Simulation summary

Compound; System; Theory; Remark; ¹⁷O quadrupole coupling C_Q (eQV_zz/h) [MHz]
am-InGaZnO4; "O atom (bonded to 3 In; 3.75 Å from the defect) at an O vacancy holding one H (charge +1; as H on metal; the missing O was bonded to 1 In, 2 Ga and 1 Zn; nearest metals Zn at 2.0 Å, Ga at 2.2 Å, In at 2.3 Å, Zn at 3.3 Å and Ga at 3.4 Å)"; LAK on r²SCAN geometries; "such values missed their lab check; a learned potential made the glass; includes a lasting rearrangement of the glass"; 4.50